Calculated properties

[PBEsol] Ta2AgAl5 [P4/mmm]: density of electronic states g(E) within roughly 0.4 eV on either side of the Fermi level = 0.530 states/eV per atom
[r²SCAN] Ag6Pb6Au2BiSb [Amm2]: density of electronic states g(E) within roughly 0.4 eV on either side of the Fermi level = 0.335 states/eV per atom
[LDA] SnHfNb2S8 [P3m1], neutral Nb_i, supercell of 48 atoms: density of electronic states g(E) within roughly 0.4 eV on either side of the Fermi level = 0.362 states/eV per atom
[PBE] B2 ruthenium aluminide, neutral Va_Al, supercell of 32 atoms: density of electronic states g(E) within roughly 0.4 eV on either side of the Fermi level = 0.848 states/eV per atom
[PBE] LiSr4Mg [I422], In_Li, on 1 of 4 sublattice sites: density of electronic states g(E) within roughly 0.4 eV on either side of the Fermi level = 1.009 states/eV per atom
[vdW-DF-C09] IrInBi [F-43m]: density of electronic states g(E) within roughly 0.4 eV on either side of the Fermi level = 0.470 states/eV per atom
[PBE] Ge5C3 [Cm], As_C (site 2 of 3), 11.1% As doping: density of electronic states g(E) within roughly 0.4 eV on either side of the Fermi level = 0.180 states/eV per atom
[LDA] ScTiN2 [P4/mmm]: density of electronic states g(E) within roughly 0.4 eV on either side of the Fermi level = 0.267 states/eV per atom, mixing energy relative to ScN and TiN in the Fm-3m structure = 20.21 meV per atom, ω_max(Γ) of the simulation cell = 628.2 cm^-1
[LDA] LiOsO3 (lithium osmate) [R-3c]: density of electronic states g(E) within roughly 0.4 eV on either side of the Fermi level = 0.565 states/eV per atom
[RPBE] TiNb2MoN4 [P3m1], neutral Mo_Nb (site 2 of 2), supercell of 32 atoms: density of electronic states g(E) within roughly 0.4 eV on either side of the Fermi level = 0.397 states/eV per atom
[RPBE] SrCuSb [P63/mmc], S_Sb, on 1 of 8 sublattice sites (remark: doubtful): density of electronic states g(E) within roughly 0.4 eV on either side of the Fermi level = 0.242 states/eV per atom
[r²SCAN] anatase IrO2 [I41/amd], neutral H interstitial, 30-atom cell: density of electronic states g(E) within roughly 0.4 eV on either side of the Fermi level = 0.468 states/eV per atom
[r²SCAN] TiNbB2 [Amm2], neutral B_i, supercell of 28 atoms: density of electronic states g(E) within roughly 0.4 eV on either side of the Fermi level = 0.331 states/eV per atom
[PBE+D3(BJ)] NbMoSe4 [P-3m1] (remark: doubtful): density of electronic states g(E) within roughly 0.4 eV on either side of the Fermi level = 0.384 states/eV per atom
[LDA] VTaC2 [R-3m]: density of electronic states g(E) within roughly 0.4 eV on either side of the Fermi level = 0.410 states/eV per atom
[PBE] HfMoSi [Pnma]: density of electronic states g(E) within roughly 0.4 eV on either side of the Fermi level = 0.431 states/eV per atom